1. bare MgO(100) surface, reaction Mg(OiPr)2* + 2 H* (on O) → Mg vacancy holding 2 H + Mg(OiPr)2(g) at a top Mg atom (originally bonded to 5 O), 1.41 nm² cell: ωB97M-V//r2SCAN+rVV10 (remark: not checked against measurements; a state may be metastable) etch product desorption energy 4.11 eV
2. MnCl2(10-14), reaction Mn(C2H5)* + Cl* → Mn vacancy + MnCl(C2H5)(g) at a top Mn atom (originally bonded to 5 Cl), 1.58 nm² cell: RPBE//r2SCAN+rVV10 (remark: not checked against measurements) etch product desorption energy 0.47 eV
3. bare (111) facet of bixbyite-structured Y₂O₃, reaction YCl3(NH3)* + 3 H* (on O) → Y vacancy holding 3 H + YCl3(NH3)(g) at a top Y atom (originally bonded to 5 O), 1.94 nm² cell: RPBE//r2SCAN+rVV10 (remark: not checked against measurements; a state may be metastable) etch product desorption energy 3.92 eV
4. ZnF₂(110) slab with one more ZnF₂ unit, reaction Zn(HCOO)2* → Zn(HCOO)2(g) at the added Zn atom (originally bonded to 5 F), 1.65 nm² cell: RPBE//r2SCAN+rVV10 (remark: not checked against measurements) etch product desorption energy 0.76 eV
5. non-crystalline ZrF₄, reaction ZrH4* → Zr vacancy + ZrH4(g) at a top Zr atom (originally bonded to 6 F), 1.39 nm² cell: HSE06-D3(BJ)//r2SCAN+rVV10 (remark: not checked against measurements; one site of one small amorphous model) etch product desorption energy 4.39 eV
6. HfF₄ (-111), reaction Hf(C2H5)4* → Hf vacancy + Hf(C2H5)4(g) at a top Hf atom (originally bonded to 6 F), 1.78 nm² cell: r2SCAN+rVV10 (remark: not checked against measurements) etch product desorption energy 2.07 eV
7. SnF₄ (001), reaction Sn(NMe3)2* + 4 F* → Sn vacancy + SnF4(NMe3)2(g) at a top Sn atom (originally bonded to 6 F), 1.65 nm² cell: rev-vdW-DF2//r2SCAN+rVV10 (remark: not checked against measurements; a state may be metastable) etch product desorption energy 2.36 eV
8. fluorinated (-111)-oriented slab of monoclinic ZrO₂ with 18.0 × 10¹⁴ fluorine atoms per cm², reaction Zr(acnac)* + 3 F* → Zr vacancy + ZrF3(acnac)(g) (acnac = 4-iminopent-2-en-2-olate) at a top Zr atom (originally bonded to 6 F; already out on the surface, 6.4 Å from its lattice site), in a rebuilt form of the surface, 1.33 nm² cell: RPBE//r2SCAN+rVV10 (remark: not checked against measurements; includes a rearrangement of the surface; the surface has many rebuilt forms, and lower ones may exist; the surface is metastable, as it has a lower form) etch product desorption energy 0.49 eV
9. fluorinated α-Al2O3(0001), with 10.2 F per nm², reaction Al(CH3COO)3* → Al vacancy + Al(CH3COO)3(g) at a top Al atom (originally bonded to 3 F and 3 O), in a rebuilt form of the surface, 1.37 nm² cell: HSE06-D3(BJ)//r2SCAN+rVV10 (remark: not checked against measurements; the surface has many rebuilt forms, and lower ones may exist) etch product desorption energy 6.07 eV
10. LaCl₃ (10-10), reaction La(PF3)* + 3 Cl* → La vacancy + LaCl3(PF3)(g) at a top La atom (originally bonded to 8 Cl), 1.96 nm² cell: r2SCAN+rVV10 (remark: not checked against measurements) etch product desorption energy 4.97 eV
11. β-PbF₂(111) surface, reaction PbCl* + F* → Pb vacancy + PbFCl(g) at a top Pb atom (originally bonded to 7 F), 1.35 nm² cell: RPBE//r2SCAN+rVV10 (remark: not checked against measurements; may include a rearrangement of the surface; the vacancy's form may be peculiar to r2SCAN+rVV10) etch product desorption energy 1.80 eV
12. NiCl₂(10-14) slab with one more NiCl₂ unit, reaction Ni(OCH3)2* → Ni(OCH3)2(g) at the added Ni atom (originally bonded to 4 Cl), 1.44 nm² cell: HSE06-D3(BJ)//r2SCAN+rVV10 (remark: not checked against measurements) etch product desorption energy 2.19 eV
13. fluorinated (-111)-oriented slab of monoclinic HfO₂ with 18.3 × 10¹⁴ fluorine atoms per cm², reaction Hf(en)* + 4 F* → Hf vacancy + HfF4(en)(g) (en = ethylenediamine) at a top Hf atom (originally bonded to 6 F; already out on the surface, 6.3 Å from its lattice site), in a rebuilt form of the surface, 1.31 nm² cell: ωB97M-V//r2SCAN+rVV10 (remark: not checked against measurements; includes a rearrangement of the surface; the surface has many rebuilt forms, and lower ones may exist; the surface is metastable, as it has a lower form) etch product desorption energy 3.67 eV
14. 5-fold site of α-AlF₃(01-12), reaction Al(NMe3)* + 3 F* → Al vacancy + AlF3(NMe3)(g) at a top Al atom (originally bonded to 5 F), 1.92 nm² cell: ωB97M-V//r2SCAN+rVV10 (remark: not checked against measurements) etch product desorption energy 5.30 eV
15. CuCl(110), reaction Cu(dmpe)* + Cl* → Cu vacancy + CuCl(dmpe)(g) (dmpe = 1,2-bis(dimethylphosphino)ethane) at a top Cu atom (originally bonded to 3 Cl), 1.60 nm² cell: ωB97M-V//r2SCAN+rVV10 (remark: not checked against measurements; the whole slab distorted, so it may not be the real surface) etch product desorption energy 2.90 eV
16. α-PdCl₂ (110) surface, reaction Pd(NMe2)* + Cl* → Pd vacancy + PdCl(NMe2)(g) at a top Pd atom (originally bonded to 4 Cl), 1.55 nm² cell: r2SCAN+rVV10 (remark: not checked against measurements; another spin state is close in energy) etch product desorption energy 5.44 eV
17. FeF3(01-12) at its fivefold site, reaction FeBr* + 2 F* → Fe vacancy + FeF2Br(g) at a top Fe atom (originally bonded to 5 F), 1.33 nm² cell: HSE06-D3(BJ)//r2SCAN+rVV10 (remark: not checked against measurements; a state may be metastable) etch product desorption energy 4.12 eV
18. amorphous HfF4, reaction Hf(OCH3)3* + F* → Hf vacancy + HfF(OCH3)3(g) at a top Hf atom (originally bonded to 6 F), 1.39 nm² cell: RPBE//r2SCAN+rVV10 (remark: not checked against measurements; one site of one small amorphous model) etch product desorption energy 1.02 eV
19. ScF₃(100) surface at its five-coordinated site, reaction Sc(CF3COO)2* + F* → Sc vacancy + ScF(CF3COO)2(g) at a top Sc atom (originally bonded to 5 F), 1.62 nm² cell: rev-vdW-DF2//r2SCAN+rVV10 (remark: not checked against measurements; a state may be metastable; includes a rearrangement of the surface; the vacancy's form may be peculiar to r2SCAN+rVV10) etch product desorption energy 5.29 eV
20. amorphous HfOF2, reaction Hf(HCOO)* + 3 F* → Hf vacancy + HfF3(HCOO)(g) at a top Hf atom (originally bonded to 6 F), 1.39 nm² cell: r2SCAN+rVV10 (remark: not checked against measurements; one site of one small amorphous model) etch product desorption energy 3.47 eV
21. YF₃(010) slab with one more YF₃ unit, reaction Y(acac)3* → Y(acac)3(g) at the added Y atom (originally bonded to 6 F), 1.66 nm² cell: RPBE//r2SCAN+rVV10 (remark: not checked against measurements) etch product desorption energy -1.17 eV
22. GaF3(01-12) with one added GaF3 unit, reaction Ga(NH3)2* + 3 F* → GaF3(NH3)2(g) at the added Ga atom (originally bonded to 6 F), 2.01 nm² cell: rev-vdW-DF2//r2SCAN+rVV10 (remark: not checked against measurements; a state may be metastable) etch product desorption energy 3.16 eV